{"compound": "free pair of neutral nitrogen and gallium atoms", "system": "head-on approach along the lowest potential curve found, at the stated c.m. energy", "method": "scalar-relativistic r2SCAN", "remark": "not checked against measurements", "r_min(E = 1 eV) [Å]": 1.409, "r_min(E = 3 eV) [Å]": 1.327, "r_min(E = 10 eV) [Å]": 1.178, "r_min(E = 30 eV) [Å]": 0.994, "r_min(E = 100 eV) [Å]": 0.758, "r_min(E = 300 eV) [Å]": 0.557}
{"compound": "free pair of neutral tellurium and osmium atoms", "system": "head-on approach along the lowest potential curve found, at the stated c.m. energy", "method": "scalar-relativistic PBE0", "remark": "not checked against measurements; lacks spin-orbit coupling, which matters here", "r_min(E = 1 eV) [Å]": 1.941, "r_min(E = 3 eV) [Å]": 1.873, "r_min(E = 10 eV) [Å]": 1.724, "r_min(E = 30 eV) [Å]": 1.524, "r_min(E = 100 eV) [Å]": 1.262}
{"compound": "free pair of neutral ruthenium and tin atoms", "system": "head-on approach along the lowest potential curve found, at the stated c.m. energy", "method": "scalar-relativistic CCSD(T)", "remark": "not checked against measurements", "r_min(E = 1 eV) [Å]": 1.918, "r_min(E = 3 eV) [Å]": 1.848, "r_min(E = 10 eV) [Å]": 1.691, "r_min(E = 30 eV) [Å]": 1.485, "r_min(E = 100 eV) [Å]": 1.210}
{"compound": "free pair of neutral indium and lead atoms", "system": "head-on approach along the lowest potential curve found, at the stated c.m. energy", "method": "scalar-relativistic CCSD(T)", "remark": "not checked against measurements", "r_min(E = 300 eV) [Å]": 1.036}
{"compound": "free pair of neutral arsenic and niobium atoms", "system": "head-on approach along the lowest potential curve found, at the stated c.m. energy", "method": "scalar-relativistic CCSD(T)", "remark": "not checked against measurements", "r_min(E = 1000 eV) [Å]": 0.620, "r_min(E = 3000 eV) [Å]": 0.4433}
{"compound": "free pair of neutral calcium and antimony atoms", "system": "head-on approach along the lowest potential curve found, at the stated c.m. energy", "method": "scalar-relativistic Hartree-Fock", "remark": "not checked against measurements", "r_min(E = 1000 eV) [Å]": 0.607, "r_min(E = 3000 eV) [Å]": 0.4132}
{"compound": "an isolated pair of neutral Sc and Zn atoms", "system": "lowest electronic state found, head-on collision, by centre-of-mass energy", "method": "scalar-relativistic MP2", "remark": "not checked against measurements", "r_min(E = 1 eV) [Å]": 2.321, "r_min(E = 3 eV) [Å]": 1.937, "r_min(E = 10 eV) [Å]": 1.566, "r_min(E = 30 eV) [Å]": 1.256, "r_min(E = 100 eV) [Å]": 0.967, "r_min(E = 300 eV) [Å]": 0.725}
{"compound": "free pair of neutral gallium and iridium atoms", "system": "head-on approach along the lowest potential curve found, at the stated c.m. energy", "method": "scalar-relativistic ωB97M-V", "remark": "not checked against measurements", "r_min(E = 300 eV) [Å]": 0.891, "r_min(E = 1000 eV) [Å]": 0.665, "r_min(E = 3000 eV) [Å]": 0.4919}
{"compound": "free pair of neutral helium and bromine atoms", "system": "head-on approach along the lowest potential curve found, at the stated c.m. energy", "method": "scalar-relativistic r2SCAN", "remark": "not checked against measurements", "r_min(E = 1000 eV) [Å]": 0.237, "r_min(E = 3000 eV) [Å]": 0.1356}
{"compound": "free pair of neutral nickel and thallium atoms", "system": "head-on approach along the lowest potential curve found, at the stated c.m. energy", "method": "scalar-relativistic CCSD(T)", "remark": "not checked against measurements", "r_min(E = 300 eV) [Å]": 0.897}
{"compound": "free pair of neutral chromium and iodine atoms", "system": "head-on approach along the lowest potential curve found, at the stated c.m. energy", "method": "scalar-relativistic r2SCAN", "remark": "not checked against measurements", "r_min(E = 1000 eV) [Å]": 0.617, "r_min(E = 3000 eV) [Å]": 0.4379}
{"compound": "free pair of neutral lithium and cobalt atoms", "system": "head-on approach along the lowest potential curve found, at the stated c.m. energy", "method": "scalar-relativistic CCSD(T)", "remark": "not checked against measurements", "r_min(E = 1 eV) [Å]": 1.533, "r_min(E = 3 eV) [Å]": 1.331, "r_min(E = 10 eV) [Å]": 1.054, "r_min(E = 30 eV) [Å]": 0.829, "r_min(E = 100 eV) [Å]": 0.606, "r_min(E = 300 eV) [Å]": 0.4156}
{"compound": "an isolated pair of neutral Kr and Hg atoms", "system": "lowest electronic state found, head-on collision, by centre-of-mass energy", "method": "scalar-relativistic ωB97M-V", "remark": "not checked against measurements", "r_min(E = 1 eV) [Å]": 2.587, "r_min(E = 3 eV) [Å]": 2.230, "r_min(E = 10 eV) [Å]": 1.848, "r_min(E = 30 eV) [Å]": 1.531, "r_min(E = 100 eV) [Å]": 1.216, "r_min(E = 300 eV) [Å]": 0.962}
{"compound": "free pair of neutral rhodium and cesium atoms", "system": "head-on approach along the lowest potential curve found, at the stated c.m. energy", "method": "scalar-relativistic PBE0", "remark": "not checked against measurements", "r_min(E = 1000 eV) [Å]": 0.721, "r_min(E = 3000 eV) [Å]": 0.521}
{"compound": "free pair of neutral beryllium and manganese atoms", "system": "head-on approach along the lowest potential curve found, at the stated c.m. energy", "method": "scalar-relativistic LDA", "remark": "not checked against measurements", "r_min(E = 1000 eV) [Å]": 0.2872, "r_min(E = 3000 eV) [Å]": 0.1707}
{"compound": "free pair of neutral zirconium and cadmium atoms", "system": "head-on approach along the lowest potential curve found, at the stated c.m. energy", "method": "scalar-relativistic Hartree-Fock", "remark": "not checked against measurements", "r_min(E = 1 eV) [Å]": 2.509, "r_min(E = 3 eV) [Å]": 2.207, "r_min(E = 10 eV) [Å]": 1.844, "r_min(E = 30 eV) [Å]": 1.515, "r_min(E = 100 eV) [Å]": 1.186, "r_min(E = 300 eV) [Å]": 0.930}
{"compound": "an isolated pair of neutral Br atoms", "system": "lowest electronic state found, head-on collision, by centre-of-mass energy", "method": "scalar-relativistic ωB97M-V", "remark": "not checked against measurements", "r_min(E = 1000 eV) [Å]": 0.616, "r_min(E = 3000 eV) [Å]": 0.431}
{"compound": "an isolated pair of neutral Sr and Nb atoms", "system": "lowest electronic state found, head-on collision, by centre-of-mass energy", "method": "scalar-relativistic MP2", "remark": "not checked against measurements; less sure, as one determinant describes the pair poorly", "r_min(E = 1 eV) [Å]": 2.237}
{"compound": "free pair of neutral argon and gold atoms", "system": "head-on approach along the lowest potential curve found, at the stated c.m. energy", "method": "scalar-relativistic LDA", "remark": "not checked against measurements", "r_min(E = 1000 eV) [Å]": 0.618, "r_min(E = 3000 eV) [Å]": 0.4347}
{"compound": "free pair of neutral potassium and cobalt atoms", "system": "head-on approach along the lowest potential curve found, at the stated c.m. energy", "method": "scalar-relativistic Hartree-Fock", "remark": "not checked against measurements", "r_min(E = 3 eV) [Å]": 2.230, "r_min(E = 10 eV) [Å]": 1.581, "r_min(E = 30 eV) [Å]": 1.235, "r_min(E = 100 eV) [Å]": 0.916, "r_min(E = 300 eV) [Å]": 0.696, "r_min(E = 1000 eV) [Å]": 0.4978}
{"compound": "free pair of neutral rhodium and tantalum atoms", "system": "head-on approach along the lowest potential curve found, at the stated c.m. energy", "method": "scalar-relativistic PBE0", "remark": "not checked against measurements; lacks spin-orbit coupling, which matters here", "r_min(E = 1 eV) [Å]": 1.680, "r_min(E = 3 eV) [Å]": 1.634, "r_min(E = 10 eV) [Å]": 1.525, "r_min(E = 30 eV) [Å]": 1.369, "r_min(E = 100 eV) [Å]": 1.152}
{"compound": "free pair of neutral platinum and lead atoms", "system": "head-on approach along the lowest potential curve found, at the stated c.m. energy", "method": "scalar-relativistic r2SCAN", "remark": "not checked against measurements", "r_min(E = 300 eV) [Å]": 1.057, "r_min(E = 1000 eV) [Å]": 0.802, "r_min(E = 3000 eV) [Å]": 0.602}
{"compound": "free pair of neutral sodium and tin atoms", "system": "head-on approach along the lowest potential curve found, at the stated c.m. energy", "method": "scalar-relativistic PBE0", "remark": "not checked against measurements", "r_min(E = 1 eV) [Å]": 2.065, "r_min(E = 3 eV) [Å]": 1.875, "r_min(E = 10 eV) [Å]": 1.565, "r_min(E = 30 eV) [Å]": 1.272, "r_min(E = 100 eV) [Å]": 0.994, "r_min(E = 300 eV) [Å]": 0.748}
{"compound": "free pair of neutral sodium and vanadium atoms", "system": "head-on approach along the lowest potential curve found, at the stated c.m. energy", "method": "scalar-relativistic PBE0", "remark": "not checked against measurements", "r_min(E = 1 eV) [Å]": 1.999, "r_min(E = 3 eV) [Å]": 1.737, "r_min(E = 10 eV) [Å]": 1.405, "r_min(E = 30 eV) [Å]": 1.148, "r_min(E = 100 eV) [Å]": 0.861, "r_min(E = 300 eV) [Å]": 0.606}
{"compound": "an isolated pair of neutral Be and Ba atoms", "system": "lowest electronic state found, head-on collision, by centre-of-mass energy", "method": "scalar-relativistic Hartree-Fock", "remark": "not checked against measurements", "r_min(E = 1000 eV) [Å]": 0.3858, "r_min(E = 3000 eV) [Å]": 0.239}
{"compound": "an isolated pair of neutral Li and Mn atoms", "system": "lowest electronic state found, head-on collision, by centre-of-mass energy", "method": "scalar-relativistic Hartree-Fock", "remark": "not checked against measurements", "r_min(E = 1 eV) [Å]": 2.202, "r_min(E = 3 eV) [Å]": 1.764, "r_min(E = 10 eV) [Å]": 1.239, "r_min(E = 30 eV) [Å]": 0.899, "r_min(E = 100 eV) [Å]": 0.627, "r_min(E = 300 eV) [Å]": 0.4197}
{"compound": "free pair of neutral fluorine and argon atoms", "system": "head-on approach along the lowest potential curve found, at the stated c.m. energy", "method": "scalar-relativistic Hartree-Fock", "remark": "not checked against measurements", "r_min(E = 1000 eV) [Å]": 0.3598, "r_min(E = 3000 eV) [Å]": 0.2204}
{"compound": "free pair of neutral manganese and bismuth atoms", "system": "head-on approach along the lowest potential curve found, at the stated c.m. energy", "method": "scalar-relativistic MP2", "remark": "not checked against measurements", "r_min(E = 1000 eV) [Å]": 0.662, "r_min(E = 3000 eV) [Å]": 0.4802}
{"compound": "free pair of neutral technetium and thallium atoms", "system": "head-on approach along the lowest potential curve found, at the stated c.m. energy", "method": "scalar-relativistic LDA", "remark": "not checked against measurements; lacks spin-orbit coupling, which matters here", "r_min(E = 1 eV) [Å]": 2.015, "r_min(E = 3 eV) [Å]": 1.928, "r_min(E = 10 eV) [Å]": 1.755, "r_min(E = 30 eV) [Å]": 1.523, "r_min(E = 100 eV) [Å]": 1.238}
{"compound": "free pair of neutral oxygen and nickel atoms", "system": "head-on approach along the lowest potential curve found, at the stated c.m. energy", "method": "scalar-relativistic LDA", "remark": "not checked against measurements", "r_min(E = 1 eV) [Å]": 1.191, "r_min(E = 3 eV) [Å]": 1.157, "r_min(E = 10 eV) [Å]": 1.071, "r_min(E = 30 eV) [Å]": 0.933, "r_min(E = 100 eV) [Å]": 0.730, "r_min(E = 300 eV) [Å]": 0.551}
{"compound": "free pair of neutral fluorine and mercury atoms", "system": "head-on approach along the lowest potential curve found, at the stated c.m. energy", "method": "scalar-relativistic MP2", "remark": "not checked against measurements", "r_min(E = 1000 eV) [Å]": 0.516, "r_min(E = 3000 eV) [Å]": 0.3503}
{"compound": "free pair of neutral yttrium and gold atoms", "system": "head-on approach along the lowest potential curve found, at the stated c.m. energy", "method": "scalar-relativistic Hartree-Fock", "remark": "not checked against measurements", "r_min(E = 1 eV) [Å]": 2.142, "r_min(E = 3 eV) [Å]": 2.008, "r_min(E = 10 eV) [Å]": 1.755, "r_min(E = 30 eV) [Å]": 1.488, "r_min(E = 100 eV) [Å]": 1.205, "r_min(E = 300 eV) [Å]": 0.965}